| compound | case | theory | nearest-neighbour Cr–Zn distance, charge state +2 [Å] |
|---|---|---|---|
| sphalerite TeZn | point defect Cr_i | r2SCAN+rVV10 | 2.79 |